Simulation summary

When the lanthanum ruthenium arsenide LaRu2As2 (space group I4/mmm) is calculated with DFT-PBEsol (remark: without LO-TO splitting), the highest optical phonon frequency at Γ is 277 cm⁻¹.
We ran MACE-MPA-0 (machine-learned potential) on the strontium lead ruthenium oxide SrPbRu2O6 (space group I-42m) (remark: without LO-TO splitting) and found that its highest optical phonon frequency at Γ is 557 cm⁻¹.